First-principles data

Crystal & Symmetry & Functional & Remark & Enthalpy of mixing ΔH_mix from the I-42d end members ZnGeP2 and ZnGeSb2 [meV/atom] \\
\hline
Zn2Ge2Sb3P & C2 & rSCAN & doubtful: it includes the strain energy of another functional's geometry & 27.99 \\